DFT results

Ga2BP3N8 (space group R3, #146) by first-order quasi-harmonic phonons in HSE06 (with r2SCAN's k-mesh correction) -> HSE06 equilibrium volume at 300 K with phonon contributions 10.06 Å³/atom, proportion of the positive thermal expansion contribution cancelled by negative-Grüneisen phonons at 300 K in HSE06 3 %, coefficient of thermal expansion αa at 300 K calculated with the HSE06 hybrid functional 1.5 ×10⁻⁶ K⁻¹, HSE06 αb at 300 K 1.5 ×10⁻⁶ K⁻¹, c-axis CTE (HSE06, 300 K) 2.6 ×10⁻⁶ K⁻¹, CLTE in the direction of lowest expansion (HSE06, 300 K) 1.5 ×10⁻⁶ K⁻¹